Simulation summary

triclinic La<sub>3</sub>LuW<sub>6</sub>O<sub>24</sub> (P1, #1) by DFT-LDA (remark: doubtful: it includes the strain energy of another functional's geometry) -> ΔH<sub>f</sub> -2.96 eV/atom
hexagonal Ta<sub>2</sub>W<sub>3</sub>C<sub>5</sub> (P-6m2, #187), neutral C self-interstitial, 40-atom supercell, elemental reference states by vdW-DF3-opt2 (remark: doubtful: it includes the strain energy of another functional's geometry) -> defect formation enthalpy ΔH<sub>f</sub> 0.19 eV
tetragonal Sc<sub>5</sub>CoAg<sub>4</sub>(1 0 1) (P4/mmm, #123), 9.6 Å thick film by r2SCAN meta-GGA -> WF 3.51 eV
monoclinic CsLaTe<sub>2</sub> (C2/m, #12) by DFT (PBEsol) -> mean atomic volume 41.7 Å³ per atom
tetragonal Ta<sub>3</sub>In(1 1 0) (P4/mmm, #123), 4.8 Å thick film by SG4 -> surface formation energy 2.09 J/m²
orthorhombic PbSnS<sub>3</sub>(0 1 0) (Pnma, #62), 3.9 Å thick film by DFT (PBEsol) -> valence band maximum below the vacuum level 6.12 eV
PtS2Cl2 (C2/m), sheet, 1 layer by r²SCAN+D3(BJ) -> valence band maximum below the vacuum level 7.07 eV
Zn8S6TeSe (Pm) by DFT-LDA -> m<sub>h</sub>* (harmonic average over directions) 0.300 m₀
Cu2ZnIn2S5 (Cm) by HSE06 hybrid DFT -> calculated bandgap 1.17 eV
tetragonal Zr<sub>4</sub>AuGa (P4/mcc, #124) by r2SCAN meta-GGA -> lattice parameter along the a axis 6.786 Å, c-axis length 5.414 Å, ρ<sub>calc</sub> 8.413 g/cm^3, average nearest-neighbour interatomic distance 2.821 Å, min. internuclear distance 2.707 Å
tetragonal CoIn<sub>6</sub> (P4/mmm, #123), Zn atom occupying an In lattice site (site 1 of 3), site fraction 1/24 by r2SCAN meta-GGA -> DOS within ~0.4 eV of E<sub>F</sub> 0.550 states/eV per atom
tetragonal MgTiAu<sub>4</sub>(1 0 1) (P4/mmm, #123), 12.7 Å thick film by r2SCAN meta-GGA -> WF 4.63 eV
monoclinic Rb<sub>2</sub>Al<sub>2</sub>SeS<sub>3</sub> (Pm, #6) by r2SCAN meta-GGA -> calculated bandgap 3.61 eV
tetragonal Ga<sub>2</sub>GeS(1 1 0) (I-42d, #122), 7.9 Å thick film by PBEsol+D3 -> valence band maximum below the vacuum level 4.83 eV
cubic Cr<sub>2</sub>Ru (Fd-3m, #227), neutral Ru vacancy, 24 atoms/cell by r2SCAN meta-GGA -> DOS within ~0.4 eV of E<sub>F</sub> 0.830 states/eV per atom
tetragonal YbCoIn<sub>5</sub> (P4/mmm, #123), Sn atom occupying an In lattice site (12-fold site), site fraction 1/20 by HSE06 hybrid DFT (remark: doubtful) -> DOS within ~0.4 eV of E<sub>F</sub> 0.334 states/eV per atom
trigonal CsLiTiF<sub>6</sub> (P312, #149) by DFT (PBEsol) (remark: without LO-TO splitting) -> ω<sub>max</sub>(Γ) 598 cm⁻¹
monoclinic ZrPt<sub>2</sub>Se<sub>4</sub>Te<sub>2</sub> (Cm, #8) by HSE06+D3(BJ) -> calculated smallest valence-to-conduction band gap at the same k-point 0.663 eV
orthorhombic MnFe<sub>2</sub>Co<sub>8</sub>Ni (Cmm2, #35) by MACE-MPA-0 (machine-learned potential) (remark: without LO-TO splitting) -> ω<sub>max</sub>(Γ) 223 cm⁻¹
MgY2S3 (P-3m1) by HSE06 hybrid DFT (remark: doubtful: it includes the strain energy of another functional's geometry) -> ΔH<sub>f</sub> -1.97 eV/atom
orthorhombic ScZrGa<sub>4</sub> (Imm2, #44) by PET-OMAD-S (machine-learned potential) -> bulk modulus B 94 GPa
monoclinic HfWTi<sub>2</sub>O<sub>8</sub> (C2/m, #12), neutral interstitial Li, 36-atom supercell, elemental reference states by DFT (PBEsol) (remark: doubtful: it relaxed to a cell whose proportions differ from the given one's by over 8%) -> defect formation enthalpy ΔH<sub>f</sub> -0.65 eV
tetragonal ErAu<sub>4</sub>(1 1 0) (I4/m, #87), 4.7 Å thick film by BEEF-vdW -> WF 5.11 eV
tetragonal CrRh<sub>2</sub>Sn (P4/mmm, #123), vanadium atom occupying a Cr lattice site, site fraction 1/8 by PBEsol+DMFT -> maximum PM-phase persistent d-shell moment 4.089 Bohr magnetons, max. d-shell μ<sub>inst</sub> 4.216 Bohr magnetons
tetragonal Ba<sub>2</sub>AgZn<sub>3</sub>Sn<sub>4</sub> (P-4m2, #115), neutral Sn self-interstitial, 30-atom supercell, elemental reference states by r2SCAN meta-GGA -> defect formation enthalpy ΔH<sub>f</sub> 1.92 eV
orthorhombic In<sub>3</sub>As<sub>2</sub>Sb(1 1 0) (Cmc2<sub>1</sub>, #36), 13.0 Å thick film by DFT-LDA -> calculated bandgap 0.55 eV
orthorhombic MgSiO<sub>3</sub> perovskite, Cr atom occupying a Mg lattice site, site fraction 1/8 by HSE06 hybrid DFT (remark: doubtful: it includes the strain energy of another functional's geometry) -> substitutional energy 2.89 eV
cubic MnFeNiGa(1 1 0) (F-43m, #216), 4.0 Å thick film by HISS (remark: doubtful: it includes the strain energy of another functional's geometry) -> surface formation energy 0.57 J/m²
Mo2S2SeTe, Br substituting for Se in a sheet, 1 in 6 by DFT-LDA (remark: doubtful: the moment doesn't fit the electron count, so bands are partly filled on this k-mesh) -> calculated widest band gap in the vicinity of the Fermi level 1.158 eV, calculated E<sub>gap</sub> (HOMO-LUMO) 0.000 eV
monoclinic NaNiO<sub>2</sub>(0 1 0) (P2<sub>1</sub>/c, #14), 4.5 Å thick film by PBEsol+U+SOC (remark: doubtful: it includes the strain energy of another functional's geometry) -> surface formation energy 1.16 J/m²
CrTiCN (P4mm), (110) surface, 10.4 Å film by PBEsol+DMFT -> calculated bandgap 0.00 eV
orthorhombic Ta<sub>3</sub>Ag<sub>2</sub> (Fmmm, #69) by EAM (force field) (remark: doubtful: it relaxed to a cell whose proportions differ from the given one's by over 8%) -> mean atomic volume 18.3 Å³ per atom